| formula | system | theory | remark | Zr 3d5/2 core-level shift with respect to the substrate line [eV] |
|---|---|---|---|---|
| surface-hydroxylated m-ZrO2(-111) (4.5 OH_br/nm²) | surface Zr atom (bonded to 6 O, and to Cl of the adsorbate; 1.7 Å below the adsorbate-free surface's top heavy atom; one of 2 alike) beside intact adsorbed Si(nPr)Cl3, adsorption density 0.75 nm⁻² | HSE06 ΔSCF on r2SCAN+rVV10 geometries | its lab check passed, but had no case like this; partly dissociated, with a bond stretched by over 18%; at best metastable, as a reacted form is lower; a bond of the surface opens; less sure for a transition metal in a compound | 0.23 |